Calculated properties

r2SCAN run on ReAl12 in No. 204, In dopant on an Al site (In_{Al}), 8.33% In doping finished: unit cell dimension a = 7.574 Å, ⟨d⟩ from the doped site to its 11 NNs = 2.888 Å, atomic volume change ΔΩ/Ω0 = 3.739 %